{"formula": "the gas-phase dissociation HfCl(NMe2)2 → Hf(NMe2)2 + Cl", "xc": "B2GP-PLYP-D3(BJ)//ωB97X-D3(BJ)", "remark": "not checked against measurements", "ΔE_diss(0 K) [eV]": 5.21}
{"formula": "gaseous AuMe(NH3)", "case": "name: ammine(methyl)gold", "xc": "ωB97M-V without VV10//ωB97X-D3(BJ)", "electric dipole moment [D]": 5.86}
{"formula": "complexation equilibrium [Zn(H2O)6]²⁺ + C3H6NO3⁻ ⇌ [Zn(C3H6NO3)(H2O)4]⁺ + 2 H2O in water", "case": "ligand, in any protonation state: L-serinate", "xc": "r2SCAN-D4/SMD//B3LYP-D4 with no outer waters", "remark": "the same calculation in ωB97M-V/SMD missed its lab check; the method's mean absolute error on like measurements is 8.8 log units", "log K for binding at 25 °C": 12.1}
{"formula": "pair of neutral Sc and Au atoms in vacuum", "case": "lowest electronic state found, positive when Au carries the partial positive charge", "xc": "scalar-relativistic r2SCAN", "dipole moment at R = 0.3 Å [D]": 0.00, "dipole moment at R = 0.35 Å [D]": 2.27, "dipole moment at R = 0.4 Å [D]": 0.26, "dipole moment at R = 0.45 Å [D]": -2.94, "dipole moment at R = 0.5 Å [D]": -1.79, "dipole moment at R = 0.6 Å [D]": -4.36}